vdW-DF3-opt2 run on orthorhombic ordered Ta3Te0.5S1.5 in Amm2 (remark: doubtful) finished: alloy formation enthalpy from the I4/mmm parent compounds Ta3Te2 and Ta3S2 = -1.352 meV per atom